IrPdGeSi in No. 6 (-1.2% biaxial strain in the (100) plane) was studied in MACE-MPA-0 (machine-learned potential), where its strain energy per atom equals 3.902 meV/atom and its average in-plane stress (σ$_{xx}$ + σ$_{yy}$)/2 (tensile > 0) equals -3.433 GPa. Within GFN1-xTB (tight binding), ordered ZrW$_{0.5}$Mo$_{0.5}$S$_{4}$ in No. 156 (+1.5% uniaxial strain along [1-100]) (remark: doubtful: it relaxed to a cell whose proportions differ from the given one's by over 8%) is found to have a strain energy per atom of 1.500 meV/atom and a uniaxial stress σ (positive in tension) of 1.657 GPa. CdZn4S4Se in R3m (+1.5% biaxial strain in the (0001) plane, other dimensions held) was studied in PET-MAD-S 1.6 (machine-learned potential), where its strain energy per atom equals 4.663 meV/atom and its average in-plane stress (σ$_{xx}$ + σ$_{yy}$)/2 (tensile > 0) equals 2.235 GPa. Within rSCAN, strontium aluminum niobate (Sr$_{2}$AlNbO$_{6}$) in No. 123 (-1% biaxial strain in the (100) plane) is found to have a strain energy per atom of 3.252 meV/atom and an average in-plane stress (σ$_{xx}$ + σ$_{yy}$)/2 (tensile > 0) of -4.003 GPa.